First-principles data

DFT-r2SCAN gives a neutral N vacancy in Mn5FeCr6N12 in P4mm (N-rich) a formation energy of 0.61 eV. r2SCAN+rVV10 gives a neutral S vacancy in CaMgMo6S8 in P-1 (S-rich) a formation energy of 3.76 eV.